DFT results

formula & system & theory & remark & binding energy E_b of the germanium 3d5/2 level with respect to the vacuum level of the surface without adsorbates (calibrated to one measured line) [eV] & Ge 3d5/2 binding energy shift relative to the substrate peak [eV] \\
\hline
2×1-reconstructed Ge(100) slab with both atoms of every dimer singly H-terminated & surface Ge atom (bonded to 3 Ge, and to Si of the adsorbate; level with the adsorbate-free surface's top heavy atom) beside the adsorbed product of the step Ge-H* + SiCl4 → Ge-SiCl3* + HCl, areal coverage of 0.78 per square nanometer & HSE06 ΔSCF on r2SCAN+rVV10 geometries & its lab check passed, but had no case like this; a 3p hole stands in for the 3d one; the product may have lower forms & 33.83 & 0.13 \\